First-principles data

Crystal; Case; Functional; Remark; Vertical level above valence band (charge +2 to +3) [eV]; Vertical level below conduction band (charge +2 to +3) [eV]
a-Zr33.33O66.67; B interstitial (B(i)), mean over sites; HSE06; "this method missed its lab check; a learned potential made the glass; only 1 of 6 sites gave a value"; 2.17; 3.11